Simulation summary

## Ni-doped Σ5 (210)[001] symmetric tilt grain boundary of bcc Mo, solute concentration at the boundary of 1 atom/0.89 nm²
RPBE results
remark: only its sign in r2SCAN was checked against measurements
ΔW_sep per solute atom (Rice-Wang), solute at the most stable site of either fracture surface, negative for embrittlement: -0.34 eV